Si with 3.5×10¹³ cm⁻³ Ga at +0.42% strain
functional: effective-mass theory with HSE06 parameters and dopant level
remark: the next with an even envelope
energy gap to the next level: 30.8 meV